{"compound": "NaCe5S8", "space_group": "I-4", "method": "DFT (r2SCAN)", "magnetisation [T]": 0.11}